Task: estimate the r2SCAN+SOC result for electrons in La2ZnPdO6 [P21/c].
Answer: thermopower at 300 K for a doping level of 1e+18 cm⁻³ -620 μV K⁻¹, thermopower at 300 K for a doping level of 1e+19 cm⁻³ -423 μV K⁻¹, thermopower at 300 K for a doping level of 1e+20 cm⁻³ -236 μV K⁻¹ and thermopower at 300 K for a doping level of 1e+21 cm⁻³ -85 μV K⁻¹

Q: What does r2SCAN+SOC give for electrons in the conduction band of tetragonal Lu₂Sr₃O₆ [I4/mmm, No. 139]?
A: The thermopower at 900 K for a doping level of 1e+18 cm⁻³ is -599 μV K⁻¹, the thermopower at 900 K for a doping level of 1e+19 cm⁻³ is -403 μV K⁻¹, the thermopower at 900 K for a doping level of 1e+20 cm⁻³ is -227 μV K⁻¹ and the thermopower at 900 K for a doping level of 1e+21 cm⁻³ is -89 μV K⁻¹.